Calculated properties

SOGGA11 predicts that Pb5Sn2Se7 in Immm (Immm order with 29% unlike pairs) has an energy relative to the Immm order with 43% unlike pairs of 0.836 meV/atom.